Relaxed structures from a DFT study of an As dangling bond (backed by one Al, one Ga and one In) near the interface of Al2O3 on As-terminated In0.5Ga0.5As(001)

They can include metastable forms and reference structures, such as a clean host or a free molecule. Learned potentials proposed many of the starting structures, and made any amorphous part.

A reaction's end (Al58As56Ga24H5In24O81, charge -1), relaxed in r2SCAN:
248
Lattice="11.849 0 0 0 11.7451 0 -0.5169 -0.4714 31.2563" pbc="T T T"
As 7.928 2.131 0.212
As 4.051 4.611 0.195
As 7.786 7.19 0.197
As 9.853 10.147 0.208
As 1.138 0.893 0.271
As 10.682 4.839 0.417
H 5.149 5.645 0.383
As 0.647 6.574 0.539
As 3.52 9.353 0.636
In 5.846 8.658 1.533
In 0.011 2.805 1.603
Ga 2.705 11.444 1.647
In 5.728 2.86 1.661
In 11.466 8.781 1.76
Ga 8.797 11.693 1.759
Ga 2.604 5.731 1.892
Ga 8.953 5.788 1.892
As 4.127 1.284 3.063
As 7.336 10.165 3.131
As 10.137 1.457 3.171
As 7.355 4.323 3.167
As 4.197 7.184 3.173
As 1.442 4.152 3.346
As 1.361 10.083 3.254
As 10.086 7.296 3.422
Ga 8.697 2.822 4.636
Ga 2.798 8.636 4.643
In 5.727 11.615 4.599
Ga 2.865 2.72 4.696
In 5.714 5.71 4.693
In 11.693 5.709 4.733
Ga 8.643 8.741 4.733
In 11.63 11.612 4.654
As 1.435 1.289 6.142
As 7.34 1.322 6.101
As 4.143 10.146 6.114
As 4.18 4.202 6.187
As 10.036 4.27 6.165
As 1.455 7.19 6.162
As 7.291 7.224 6.162
As 10.049 10.17 6.179
Ga 8.691 -0.114 7.604
In 5.78 2.754 7.645
In 11.677 2.787 7.582
Ga 2.788 5.698 7.598
Ga 8.677 5.762 7.608
In 5.713 8.695 7.631
In 11.67 8.663 7.604
Ga 2.785 11.576 7.612
As 4.154 1.294 9.105
As 10.071 1.329 9.064
As 1.411 4.26 9.074
As 7.337 4.284 9.1
As 4.13 7.172 9.069
As 10.05 7.21 9.092
As 1.421 10.122 9.096
As 7.337 10.165 9.088
In 11.663 -0.137 10.538
Ga 2.782 2.793 10.526
Ga 8.728 2.811 10.515
In 11.624 5.697 10.54
Ga 2.769 8.611 10.538
In 5.762 -0.145 10.603
In 5.701 5.726 10.57
Ga 8.693 8.701 10.557
As 1.388 1.374 11.994
As 7.372 1.399 12.021
As 1.364 7.159 12.005
As 7.304 7.215 12.008
As 4.18 10.041 11.993
As 10.081 10.162 12.041
As 4.123 4.232 12.058
As 10.076 4.2 12.05
Ga 2.792 -0.167 13.302
Ga 8.655 5.701 13.402
Ga 8.763 -0.027 13.478
Ga 2.67 5.66 13.48
In -0.191 8.646 13.502
In -0.168 2.78 13.6
In 5.794 2.832 13.552
In 5.75 8.63 13.593
As 4.137 1.236 14.789
As 1.424 10.24 14.817
As 4.003 7.104 14.933
As 9.966 7.132 14.871
As 7.414 10.263 14.888
As 10.124 1.332 15.148
As 1.385 4.237 15.143
As 7.316 4.41 15.057
Ga 2.847 8.849 16.27
Ga 8.781 8.772 16.313
In 5.624 -0.214 16.366
Ga 2.779 2.51 16.409
Ga 8.692 2.918 16.466
In 11.519 5.774 16.481
In -0.095 -0.245 16.614
In 5.515 5.711 16.575
As 0.751 7.963 17.502
As 6.579 7.965 17.51
H 8.417 0.317 17.74
As 2.112 0.573 17.787
As 7.311 1.356 17.769
As 4.553 3.507 17.757
As 10.638 9.452 17.93
As 4.663 9.592 17.863
As 9.972 4.505 18.242
H 1.074 7.67 18.954
Al 2.992 3.952 19.431
O 9.6 -0.25 19.743
O 1.39 4.666 19.74
O 6.864 5.893 19.819
Al -0.183 3.748 19.857
Al 6.906 7.842 19.904
O -0.016 1.961 19.963
Al 8.619 5.704 19.97
Al 1.56 1.058 20.078
Al 7.457 1.743 20.198
O 6.932 9.615 20.186
O 4.516 0.356 20.311
O 8.761 7.479 20.398
Al 10.394 1.044 20.504
O 9.127 2.33 20.52
O 3.805 5.167 20.549
Al 8.326 10.665 20.521
O 2.73 2.498 20.631
Al 5.621 10.825 20.627
O 6.088 2.795 20.703
Al 4.484 1.97 20.753
Al 5.459 5.747 20.87
O 7.123 0.165 20.955
Al 2.112 5.847 21.028
O 5.439 7.515 21.077
O 1.13 -0.119 21.28
O 2.618 7.525 21.392
O 11.129 3.876 21.579
O 8.724 4.955 21.6
O 0.369 6.396 21.587
Al 9.837 8.236 21.657
O -0.318 8.896 21.837
O 9.117 9.86 21.882
Al 9.326 3.323 22.015
Al 4.127 8.32 22.003
O 4.727 10.034 22.012
O 10.492 0.73 22.28
O 6.224 5.129 22.396
Al 1.07 7.857 22.381
Al 0.639 10.405 22.372
O 4.394 2.664 22.485
Al 6.166 3.327 22.457
O 1.972 4.773 22.488
O 7.785 2.546 22.638
Al 0.169 4.995 22.622
Al 2.699 3.211 22.748
Al 7.911 5.897 22.92
O 9.28 7.157 22.987
O 1.923 9.398 23.028
Al 9.719 10.822 23.238
Al 11.401 1.835 23.336
O 1.223 2.43 23.291
Al 4.783 10.972 23.58
O 5.874 0.747 23.721
O 10.093 2.996 23.668
O 4.088 7.71 23.701
O 11.4 10.714 23.826
O 8.456 0.006 24.013
Al 7.46 1.466 24.006
O 3.521 0.506 24.105
O 1.22 7.293 24.076
O 7.078 7.06 24.212
O 6.1 3.145 24.299
O 11.423 5.172 24.305
Al 4.619 1.935 24.424
O 8.298 4.847 24.379
O 6.126 10.017 24.378
O 9.046 9.429 24.53
O 3.207 3.297 24.602
Al 8.801 7.705 24.628
Al 2.568 8.559 24.566
Al 5.379 7.17 24.767
O 3.753 9.958 24.843
Al 9.946 4.284 24.903
O -0.029 1.38 25.001
Al 7.707 10.436 24.987
Al 6.666 4.612 25.108
Al 1.511 2.384 25.203
O 5.103 5.466 25.249
Al 0.799 6.08 25.314
Al -0.139 -0.3 25.408
Al 3.011 -0.307 25.668
O 7.877 1.643 25.798
Al 3.586 4.611 25.801
O 2.46 5.894 25.925
O 9.561 6.951 25.96
Al 5.309 9.83 25.997
O 1.347 10.731 25.951
O 4.92 1.964 26.242
O 0.954 3.684 26.219
O 2.45 1.296 26.264
O 5.295 8.07 26.29
O 2.22 8.423 26.323
O 9.843 3.429 26.441
O 10.311 0.024 26.48
Al 9.498 1.64 26.615
O 7.096 10.201 26.615
O 6.804 4.068 26.746
Al 6.534 2.308 26.755
O 0.279 6.705 26.886
O 4.412 11.11 26.863
Al 10.567 7.526 27.265
O 11.132 9.23 27.274
O 3.485 3.846 27.433
Al 1.126 9.539 27.357
Al 3.484 2.029 27.529
Al 2.115 6.957 27.484
Al 1.082 3.653 27.961
Al 5.183 7.587 28.022
Al 10.603 10.8 28.004
O 3.811 6.499 28.243
Al 9.677 3.682 28.303
Al 6.738 4.829 28.342
Al 7.676 9.969 28.299
O 9.356 1.916 28.376
O 6.869 1.982 28.407
O 6.576 6.561 28.355
O 8.408 8.416 28.376
O 0.44 11.12 28.399
O 1.834 2.122 28.579
Al 4.737 11.209 28.636
O 11.337 4.072 28.685
O 8.449 4.884 28.743
O 1.654 5.283 28.693
O 1.76 8.425 28.667
O 4.689 9.129 28.75
O 9.008 11.116 28.667
O 10.335 6.714 28.85
O 4.436 1.326 28.892
Al 3.597 4.863 28.979
O 6.518 11.138 29.02
Al 8.435 6.821 29.116
O 2.96 11.01 29.146
Al 7.954 0.775 29.217
O 5.39 4.077 29.188
Al 1.563 0.458 29.335
Al -0.113 5.683 29.416
Al 3.058 9.253 29.58
Al 5.663 2.344 29.704
H 6.385 5.56 31.031
H 10.472 10.652 31.125

A reaction's end (Al58As56Ga24H5In24O81, charge -1), relaxed in r2SCAN:
248
Lattice="11.849 0 0 0 11.7451 0 -0.5169 -0.4714 31.2563" pbc="T T T"
As 3.701 4.188 -0.002
As 0.907 0.677 0.241
As 7.947 2.027 0.265
As 8.21 7.78 0.293
As 10.709 4.869 0.431
As 0.741 6.524 0.502
As 3.53 9.405 0.651
As 9.666 9.748 0.656
In 0.022 2.758 1.55
In 5.854 8.709 1.54
In 5.637 3.124 1.562
Ga 2.708 11.526 1.612
Ga 8.542 0.033 1.756
Ga 2.758 5.614 1.756
Ga 9.09 5.978 1.925
In 11.764 8.64 1.876
As 4.179 1.364 2.994
As 10.13 1.399 3.11
As 7.431 4.41 3.086
As 4.24 7.146 3.111
As 7.293 10.176 3.212
As 1.479 4.137 3.276
As 1.464 10.153 3.303
As 10.223 7.338 3.55
In 5.687 -0.061 4.615
Ga 8.72 2.833 4.558
Ga 2.87 8.613 4.624
Ga 2.884 2.727 4.651
In 5.77 5.715 4.66
In 11.632 11.626 4.657
In -0.068 5.638 4.766
Ga 8.687 8.772 4.775
As 1.462 1.302 6.122
As 7.357 1.366 6.076
As 4.208 4.214 6.149
As 10.056 4.239 6.145
As 4.168 10.147 6.116
As 1.51 7.189 6.157
As 7.322 7.23 6.157
As 10.081 10.197 6.21
Ga 8.702 -0.075 7.598
In 5.794 2.778 7.632
In 11.706 2.781 7.58
Ga 2.839 5.702 7.59
Ga 8.709 5.756 7.59
In 5.752 8.708 7.63
In 11.708 8.657 7.598
Ga 2.796 11.579 7.6
As 4.173 1.302 9.088
As 10.092 1.342 9.068
As 1.441 4.269 9.058
As 7.359 4.295 9.092
As 4.165 7.182 9.065
As 10.077 7.208 9.076
As 1.441 10.127 9.093
As 7.364 10.187 9.082
In -0.17 -0.136 10.537
Ga 2.802 2.799 10.515
Ga 8.746 2.823 10.514
In 11.651 5.699 10.53
Ga 2.794 8.617 10.532
Ga 8.72 8.709 10.543
In 5.778 -0.133 10.594
In 5.728 5.735 10.57
As 1.405 1.382 11.985
As 7.388 1.408 12.015
As 4.142 4.238 12.049
As 10.096 4.211 12.044
As 1.384 7.165 11.996
As 7.33 7.228 12.002
As 4.199 10.051 11.986
As 10.098 10.164 12.039
Ga 2.806 -0.16 13.295
Ga 8.675 5.71 13.399
Ga 8.776 -0.022 13.473
In 5.808 2.837 13.55
Ga 2.687 5.666 13.473
In -0.173 8.646 13.497
In -0.154 2.786 13.595
In 5.769 8.64 13.586
As 4.148 1.243 14.784
As 1.438 10.246 14.808
As 4.018 7.115 14.921
As 9.983 7.138 14.872
As 7.428 10.271 14.887
As 10.133 1.34 15.143
As 1.397 4.245 15.137
As 7.329 4.42 15.051
Ga 8.794 8.778 16.313
Ga 2.86 8.856 16.263
In 5.634 -0.208 16.363
Ga 2.79 2.518 16.405
Ga 8.7 2.927 16.466
In 11.531 5.777 16.485
In -0.084 -0.24 16.604
In 5.521 5.719 16.567
As 0.764 7.97 17.497
As 6.59 7.968 17.51
H 8.418 0.33 17.744
As 4.556 3.525 17.749
As 2.117 0.577 17.781
As 7.311 1.368 17.768
As 10.652 9.46 17.926
As 4.674 9.598 17.86
As 9.977 4.509 18.245
H 1.092 7.686 18.95
Al 2.993 3.945 19.432
O 9.592 -0.25 19.743
O 1.39 4.66 19.744
O 6.864 5.89 19.823
Al -0.183 3.744 19.86
Al 6.904 7.838 19.908
O -0.023 1.956 19.96
Al 8.62 5.704 19.977
Al 1.555 1.052 20.075
Al 7.441 1.743 20.2
O 6.927 9.609 20.193
O 4.504 0.344 20.326
O 8.76 7.48 20.399
Al 10.384 1.046 20.502
O 9.112 2.33 20.523
Al 8.318 10.665 20.52
O 2.729 2.486 20.609
O 3.802 5.16 20.553
Al 5.613 10.814 20.632
O 6.067 2.785 20.714
Al 4.467 1.954 20.778
Al 5.456 5.741 20.871
O 7.112 0.162 20.953
Al 2.112 5.84 21.032
O 5.437 7.509 21.082
O 1.123 -0.123 21.281
O 2.619 7.517 21.403
O 11.124 3.867 21.583
O 8.719 4.954 21.607
O 0.367 6.392 21.584
Al 9.828 8.24 21.664
O -0.324 8.891 21.844
O 9.113 9.867 21.883
Al 9.313 3.318 22.02
Al 4.129 8.307 22.018
O 4.721 10.025 22.02
O 10.483 0.737 22.28
O 6.213 5.122 22.4
Al 1.066 7.851 22.386
Al 0.634 10.402 22.377
O 4.377 2.66 22.5
Al 6.151 3.323 22.466
O 1.964 4.769 22.496
O 7.771 2.545 22.647
Al 0.159 4.995 22.62
Al 2.696 3.221 22.798
Al 7.896 5.892 22.927
O 9.262 7.16 22.989
O 1.913 9.392 23.039
Al 9.71 10.843 23.232
Al 11.392 1.838 23.344
O 1.217 2.426 23.314
Al 4.773 10.966 23.586
O 5.865 0.741 23.749
O 10.08 2.995 23.674
O 4.086 7.697 23.718
O 11.388 10.723 23.825
O 8.45 0.028 24.019
Al 7.441 1.484 24.032
O 3.515 0.501 24.116
O 1.223 7.278 24.076
O 7.062 7.058 24.214
O 6.093 3.138 24.31
O 11.413 5.17 24.301
O 8.286 4.842 24.385
O 6.116 10.004 24.375
Al 4.611 1.929 24.457
O 9.03 9.438 24.525
O 3.205 3.3 24.629
Al 8.776 7.716 24.623
Al 2.559 8.546 24.576
Al 5.371 7.157 24.792
O 3.745 9.948 24.848
Al 9.937 4.288 24.904
O -0.055 1.383 25.017
Al 7.693 10.451 24.973
Al 6.664 4.595 25.129
Al 1.487 2.383 25.223
O 5.104 5.454 25.29
Al 0.806 6.057 25.312
Al -0.156 -0.304 25.413
Al 2.997 -0.316 25.672
O 7.848 1.641 25.834
Al 3.581 4.599 25.85
O 2.465 5.892 25.933
O 1.334 10.721 25.941
O 9.52 6.953 25.96
Al 5.3 9.825 25.998
O 0.939 3.698 26.223
O 2.438 1.291 26.262
O 4.907 1.99 26.278
O 5.313 8.065 26.318
O 2.218 8.415 26.335
O 9.832 3.434 26.443
O 10.282 0.02 26.48
Al 9.486 1.646 26.615
O 7.088 10.234 26.603
Al 6.52 2.307 26.821
O 6.822 4.066 26.77
O 0.262 6.707 26.857
O 4.4 11.103 26.866
Al 10.563 7.524 27.231
O 11.114 9.228 27.248
Al 1.113 9.528 27.352
O 3.41 3.838 27.485
Al 2.107 6.936 27.503
Al 3.438 2.018 27.558
Al 1.104 3.671 27.973
Al 10.584 10.791 27.99
Al 5.181 7.587 28.057
Al 9.677 3.691 28.303
O 3.818 6.489 28.258
Al 7.659 10.001 28.273
O 9.337 1.922 28.374
Al 6.744 4.83 28.365
O 8.389 8.453 28.376
O 0.42 11.097 28.377
O 6.848 2.009 28.488
O 6.577 6.568 28.451
O 1.774 2.082 28.57
Al 4.714 11.198 28.641
O 11.335 4.08 28.685
O 1.613 5.347 28.67
O 1.738 8.418 28.675
O 9.013 11.105 28.72
O 8.455 4.897 28.771
O 10.329 6.743 28.83
O 4.67 9.136 28.764
O 4.41 1.303 28.89
O 6.506 11.146 29.017
Al 3.623 4.865 29.064
Al 8.435 6.853 29.116
O 2.927 11.007 29.15
Al 7.96 0.792 29.244
O 5.381 4.077 29.165
Al 1.505 0.436 29.35
Al -0.121 5.707 29.38
Al 3.032 9.253 29.584
Al 5.571 2.35 29.747
H 9.579 9.473 30.483
H 7.167 4.481 31.188
H 6.501 4.819 31.171

A reaction's end (Al58As56Ga24H5In24O81, charge -1), relaxed in r2SCAN:
248
Lattice="11.849 0 0 0 11.7451 0 -0.5169 -0.4714 31.2563" pbc="T T T"
As 7.893 2.111 0.212
As 4.124 4.687 0.217
As 7.87 7.356 0.23
As 10.372 10.512 0.161
As 1.954 1.615 0.351
As 10.668 4.829 0.401
H 5.212 5.757 0.351
H 11.441 11.573 0.417
As 0.649 6.548 0.52
As 3.475 9.392 0.628
H 8.76 8.484 0.702
In 5.785 8.653 1.526
In -0.02 2.785 1.602
In 5.708 2.891 1.668
In 11.565 8.785 1.746
Ga 2.746 11.503 1.663
Ga 8.822 11.7 1.684
Ga 2.609 5.718 1.896
Ga 8.935 5.792 1.865
As 4.192 1.292 3.127
As 7.365 10.165 3.067
As 10.133 1.442 3.164
As 7.367 4.338 3.163
As 4.184 7.194 3.184
As 1.432 4.152 3.345
As 1.4 10.131 3.264
As 10.113 7.315 3.375
Ga 8.733 2.858 4.628
In 5.821 11.635 4.609
Ga 2.885 2.744 4.698
In 5.737 5.737 4.69
In 11.722 5.751 4.722
Ga 2.838 8.684 4.653
Ga 8.676 8.758 4.693
In 11.651 11.634 4.663
As 1.456 1.312 6.146
As 7.395 1.355 6.114
As 7.321 7.252 6.146
As 4.2 10.176 6.114
As 4.198 4.229 6.183
As 10.068 4.304 6.157
As 1.48 7.229 6.158
As 10.064 10.183 6.169
Ga 8.725 -0.098 7.611
In 5.797 2.773 7.636
In 11.697 2.81 7.58
Ga 2.807 5.725 7.592
Ga 8.696 5.783 7.599
In 5.745 8.707 7.633
In 11.685 8.682 7.603
Ga 2.815 11.595 7.604
As 4.174 1.313 9.103
As 10.098 1.348 9.068
As 1.43 4.284 9.07
As 7.356 4.302 9.093
As 4.153 7.188 9.067
As 10.066 7.227 9.09
As 1.444 10.14 9.089
As 7.361 10.183 9.091
In -0.163 -0.125 10.538
Ga 2.797 2.811 10.522
Ga 8.741 2.825 10.513
In 11.637 5.711 10.539
Ga 2.785 8.625 10.533
In 5.777 -0.132 10.601
In 5.718 5.736 10.567
Ga 8.711 8.715 10.559
As 1.404 1.389 11.993
As 7.384 1.411 12.021
As 10.087 4.213 12.05
As 1.377 7.173 12.002
As 7.318 7.227 12.007
As 4.193 10.054 11.991
As 10.099 10.175 12.041
As 4.136 4.245 12.058
Ga 2.801 -0.158 13.3
Ga 8.663 5.711 13.404
Ga 8.774 -0.019 13.477
Ga 2.678 5.671 13.479
In -0.179 8.653 13.504
In -0.161 2.788 13.598
In 5.799 2.838 13.552
In 5.759 8.636 13.591
As 4.141 1.243 14.791
As 1.435 10.248 14.818
As 4.011 7.112 14.934
As 9.976 7.139 14.875
As 7.424 10.267 14.886
As 10.13 1.34 15.147
As 1.391 4.245 15.142
As 7.319 4.416 15.056
Ga 8.79 8.779 16.318
Ga 2.851 8.852 16.273
In 5.632 -0.211 16.36
Ga 2.778 2.514 16.41
Ga 8.694 2.925 16.464
In 11.522 5.774 16.486
In -0.092 -0.242 16.612
In 5.516 5.712 16.577
As 0.757 7.964 17.503
As 6.585 7.965 17.511
H 8.418 0.321 17.735
As 2.11 0.578 17.794
As 7.311 1.358 17.76
As 4.545 3.507 17.764
As 10.646 9.456 17.937
As 4.673 9.598 17.865
As 9.963 4.497 18.237
H 1.088 7.68 18.955
Al 2.969 3.937 19.43
O 9.563 -0.281 19.745
O 1.364 4.644 19.733
O 6.842 5.875 19.816
Al -0.204 3.717 19.851
Al 6.883 7.822 19.908
O -0.039 1.927 19.968
Al 8.598 5.688 19.968
Al 1.541 1.028 20.092
Al 7.431 1.723 20.19
O 6.903 9.588 20.204
O 4.472 0.338 20.31
O 8.738 7.46 20.403
Al 10.367 1.011 20.501
O 9.105 2.303 20.512
Al 8.289 10.645 20.535
O 2.703 2.487 20.65
O 3.775 5.15 20.553
Al 5.576 10.797 20.606
Al 4.463 1.952 20.748
O 6.063 2.779 20.692
O 7.079 0.146 20.938
Al 5.435 5.724 20.867
Al 2.078 5.831 21.024
O 5.409 7.49 21.074
O 1.118 -0.152 21.294
O 2.583 7.507 21.401
O 11.098 3.854 21.568
O 8.7 4.935 21.595
O 0.332 6.381 21.576
Al 9.81 8.219 21.665
O -0.35 8.877 21.865
O 9.088 9.841 21.892
Al 9.299 3.298 22.002
Al 4.099 8.291 22.002
O 4.682 10.009 21.999
O 10.472 0.69 22.274
Al 6.144 3.306 22.448
O 6.203 5.107 22.392
Al 1.033 7.823 22.407
Al 0.611 10.382 22.395
O 4.376 2.641 22.48
O 1.93 4.747 22.476
O 7.757 2.516 22.623
Al 0.128 4.982 22.609
Al 2.669 3.185 22.709
Al 7.891 5.879 22.916
O 9.26 7.137 22.993
O 1.872 9.357 23.066
Al 11.375 1.8 23.331
O 1.197 2.401 23.275
Al 9.694 10.797 23.254
O 10.058 2.953 23.65
Al 4.743 10.944 23.568
O 5.844 0.717 23.724
O 4.064 7.684 23.701
O 11.377 10.714 23.855
O 8.421 -0.013 24.009
Al 7.426 1.448 24.003
O 3.486 0.48 24.084
O 1.205 7.211 24.086
O 7.058 7.043 24.204
O 6.086 3.115 24.291
O 11.374 5.137 24.288
Al 4.585 1.913 24.407
O 8.279 4.823 24.371
O 6.081 9.98 24.362
O 9.01 9.417 24.533
O 3.183 3.296 24.577
Al 8.771 7.692 24.629
Al 2.536 8.504 24.578
Al 5.361 7.152 24.762
O 3.705 9.934 24.842
Al 9.916 4.233 24.884
O -0.061 1.391 25.012
Al 7.657 10.418 24.975
Al 6.651 4.583 25.096
Al 1.484 2.402 25.17
O 5.098 5.444 25.236
Al 0.806 5.951 25.327
Al -0.167 -0.29 25.437
Al 2.97 -0.316 25.657
O 7.844 1.613 25.802
Al 3.585 4.597 25.788
O 2.489 5.905 25.928
O 9.504 6.962 25.987
Al 5.256 9.811 25.986
O 1.308 10.755 26.02
O 2.422 1.311 26.214
O 4.882 1.96 26.227
O 0.946 3.766 26.151
O 5.261 8.05 26.285
O 2.169 8.424 26.331
O 9.819 3.395 26.431
O 10.295 0.009 26.513
Al 9.459 1.609 26.634
O 7.034 10.19 26.601
Al 6.497 2.285 26.745
O 6.786 4.04 26.733
O 4.376 11.112 26.842
O 0.269 6.647 26.874
Al 10.583 7.489 27.241
O 11.103 9.205 27.291
O 3.458 3.84 27.424
Al 1.09 9.533 27.388
Al 3.436 2.025 27.504
Al 2.1 6.951 27.477
Al 1.056 3.672 27.917
Al 5.165 7.574 28.021
Al 10.534 10.755 28.05
Al 9.646 3.677 28.292
Al 6.711 4.796 28.327
O 3.789 6.498 28.254
O 6.548 6.527 28.335
Al 7.579 9.989 28.293
O 9.308 1.921 28.388
O 6.813 1.98 28.404
O 1.761 2.113 28.491
O 8.282 8.449 28.492
O 0.35 11.099 28.501
O 11.309 4.08 28.641
O 8.912 11.137 28.615
Al 4.674 11.214 28.616
O 8.417 4.867 28.742
O 1.637 5.268 28.687
O 1.724 8.397 28.676
O 4.654 9.121 28.731
O 10.291 6.712 28.828
O 4.369 1.327 28.879
Al 3.573 4.86 28.978
O 6.439 11.153 29.026
Al 8.375 6.807 29.095
O 2.894 10.987 29.086
Al 7.903 0.788 29.213
O 5.364 4.069 29.185
Al 1.512 0.458 29.321
Al -0.148 5.68 29.399
Al 3.028 9.241 29.565
Al 5.603 2.332 29.701

A reaction's end (Al58As56Ga24H5In24O81, charge -1), relaxed in r2SCAN:
248
Lattice="11.849 0 0 0 11.7451 0 -0.5169 -0.4714 31.2563" pbc="T T T"
As 0.887 0.665 0.237
As 7.958 2.038 0.269
As 8.169 7.783 0.274
As 10.694 4.843 0.414
As 0.733 6.499 0.502
As 3.525 9.416 0.661
As 9.676 9.722 0.65
In 0.012 2.747 1.547
In 5.604 3.098 1.544
In 5.84 8.76 1.593
Ga 2.682 11.516 1.617
Ga 8.557 0.026 1.745
Ga 2.75 5.572 1.742
Ga 9.037 5.95 1.86
In 11.757 8.607 1.883
As 4.161 1.343 2.996
As 7.399 4.395 3.05
As 10.131 1.387 3.112
As 4.226 7.13 3.096
As 7.316 10.193 3.233
As 1.467 4.122 3.278
As 1.445 10.134 3.306
As 10.179 7.293 3.512
Ga 8.707 2.824 4.538
In 5.675 -0.068 4.621
In 5.758 5.703 4.646
Ga 2.854 8.593 4.617
Ga 2.874 2.711 4.651
In 11.622 11.609 4.663
In 11.757 5.629 4.75
Ga 8.691 8.745 4.772
As 1.453 1.286 6.123
As 7.348 1.362 6.072
As 4.201 4.201 6.142
As 10.041 4.224 6.135
As 1.492 7.172 6.148
As 4.158 10.125 6.11
As 7.311 7.212 6.15
As 10.074 10.177 6.21
Ga 8.692 -0.09 7.591
In 5.785 2.77 7.631
In 11.692 2.767 7.573
Ga 2.827 5.687 7.581
Ga 8.698 5.74 7.584
In 11.704 8.642 7.599
In 5.743 8.691 7.626
Ga 2.789 11.561 7.597
As 4.166 1.287 9.083
As 10.082 1.327 9.063
As 1.431 4.254 9.052
As 7.351 4.283 9.091
As 4.154 7.166 9.06
As 10.068 7.192 9.072
As 1.436 10.113 9.093
As 7.355 10.172 9.078
In 11.672 -0.149 10.534
Ga 2.794 2.785 10.51
Ga 8.739 2.809 10.511
In 11.644 5.685 10.527
Ga 2.788 8.602 10.531
Ga 8.713 8.695 10.539
In 5.771 -0.145 10.591
In 5.72 5.723 10.568
As 1.399 1.369 11.983
As 7.382 1.394 12.013
As 4.136 4.223 12.047
As 10.091 4.197 12.041
As 1.378 7.151 11.994
As 7.323 7.215 12
As 4.194 10.038 11.983
As 10.092 10.15 12.035
Ga 2.802 -0.173 13.294
Ga 8.67 5.697 13.397
Ga 8.771 -0.035 13.472
In 5.804 2.825 13.549
Ga 2.682 5.652 13.472
In -0.178 8.633 13.495
In -0.158 2.774 13.594
In 5.765 8.63 13.585
As 4.146 1.23 14.784
As 1.433 10.233 14.806
As 4.015 7.104 14.918
As 9.979 7.124 14.871
As 7.426 10.259 14.888
As 10.129 1.327 15.142
As 1.394 4.232 15.136
As 7.326 4.407 15.05
Ga 2.857 8.844 16.262
Ga 8.791 8.764 16.313
In 5.632 -0.219 16.366
Ga 2.789 2.505 16.407
Ga 8.698 2.914 16.467
In 11.529 5.765 16.485
In 5.519 5.71 16.564
In -0.088 11.493 16.603
As 0.762 7.957 17.497
As 6.589 7.956 17.512
As 4.557 3.519 17.745
H 8.418 0.319 17.75
As 2.114 0.562 17.778
As 7.311 1.357 17.774
As 10.649 9.447 17.926
As 4.671 9.584 17.859
As 9.981 4.498 18.251
H 1.091 7.668 18.949
Al 3 3.935 19.434
O 9.602 -0.256 19.748
O 1.397 4.652 19.752
O 6.87 5.88 19.828
Al -0.176 3.736 19.868
Al 6.91 7.828 19.91
O -0.016 1.949 19.964
Al 8.626 5.695 19.984
Al 1.561 1.043 20.073
Al 7.447 1.734 20.208
O 6.935 9.601 20.194
O 4.514 0.332 20.332
O 8.766 7.471 20.404
Al 10.393 1.04 20.509
O 9.118 2.322 20.531
Al 8.329 10.655 20.522
O 2.739 2.471 20.594
O 3.809 5.15 20.558
Al 5.625 10.806 20.642
O 6.07 2.773 20.722
Al 4.47 1.942 20.787
Al 5.463 5.732 20.876
O 7.123 0.152 20.96
Al 2.12 5.829 21.039
O 5.443 7.5 21.085
O 1.13 -0.13 21.282
O 2.626 7.507 21.406
O 11.132 3.856 21.593
O 8.725 4.946 21.616
O 0.374 6.382 21.592
Al 9.836 8.231 21.669
O -0.315 8.882 21.847
O 9.122 9.859 21.887
Al 9.32 3.31 22.029
Al 4.135 8.299 22.021
O 4.73 10.015 22.026
O 10.492 0.734 22.288
O 6.219 5.113 22.405
Al 1.075 7.843 22.389
Al 0.643 10.394 22.379
O 4.378 2.653 22.507
Al 6.155 3.314 22.473
O 1.973 4.763 22.507
Al 0.168 4.986 22.63
O 7.777 2.539 22.655
Al 2.707 3.223 22.828
Al 7.901 5.884 22.935
O 9.272 7.149 22.994
O 1.924 9.384 23.04
Al 9.719 10.835 23.236
O 1.227 2.423 23.33
Al 11.4 1.834 23.354
Al 4.781 10.957 23.592
O 5.874 0.733 23.748
O 10.087 2.99 23.685
O 4.093 7.689 23.721
O 11.397 10.713 23.827
O 8.458 0.019 24.024
Al 7.449 1.475 24.037
O 3.523 0.49 24.125
O 1.23 7.275 24.081
O 7.071 7.057 24.214
O 6.097 3.128 24.318
O 11.425 5.16 24.314
O 8.288 4.836 24.398
O 6.124 9.997 24.381
Al 4.622 1.915 24.467
O 9.04 9.431 24.53
O 3.219 3.29 24.647
Al 8.785 7.708 24.626
Al 2.568 8.54 24.58
Al 5.38 7.151 24.793
Al 9.943 4.285 24.916
O 3.755 9.939 24.854
O -0.047 1.37 25.024
Al 7.702 10.442 24.978
Al 6.668 4.582 25.143
Al 1.496 2.367 25.24
O 5.113 5.449 25.293
Al 0.812 6.061 25.318
Al -0.148 -0.318 25.418
Al 3.006 -0.328 25.681
O 7.859 1.634 25.839
Al 3.596 4.593 25.866
O 2.466 5.874 25.941
O 1.343 10.706 25.943
O 9.532 6.941 25.959
Al 5.309 9.817 26.004
O 0.955 3.674 26.246
O 2.45 1.276 26.275
O 4.921 1.96 26.283
O 5.318 8.057 26.32
O 2.228 8.399 26.34
O 10.291 0.01 26.487
O 9.837 3.429 26.454
Al 9.497 1.638 26.621
O 7.096 10.228 26.607
Al 6.529 2.289 26.83
O 6.809 4.052 26.787
O 0.267 6.701 26.867
O 4.406 11.086 26.878
Al 10.565 7.518 27.237
O 11.124 9.22 27.252
Al 1.123 9.513 27.355
O 3.467 3.826 27.5
Al 2.116 6.918 27.513
Al 3.454 2.005 27.566
Al 1.1 3.653 27.992
Al 10.595 10.782 27.998
Al 5.182 7.571 28.055
Al 9.679 3.68 28.318
O 3.825 6.464 28.262
Al 7.671 9.992 28.276
O 9.347 1.91 28.382
Al 6.753 4.822 28.38
O 6.589 6.562 28.432
O 8.409 8.445 28.366
O 0.434 11.086 28.38
O 6.858 1.999 28.496
O 1.788 2.071 28.578
O 11.337 4.068 28.696
O 1.618 5.331 28.673
O 1.75 8.406 28.681
O 9.023 11.095 28.727
Al 4.725 11.191 28.651
O 8.461 4.89 28.781
O 10.333 6.733 28.833
O 4.677 9.116 28.775
O 4.428 1.298 28.901
O 6.516 11.132 29.026
Al 3.641 4.839 29.084
Al 8.439 6.848 29.112
O 2.941 11.001 29.161
Al 7.973 0.783 29.253
O 5.426 4.088 29.252
Al 1.514 0.424 29.358
Al -0.116 5.699 29.38
Al 3.041 9.245 29.591
Al 5.593 2.341 29.769
H 9.589 9.448 30.478
H 5.134 6.493 30.819
H 4.607 5.994 31.034
As 3.104 3.606 31.237
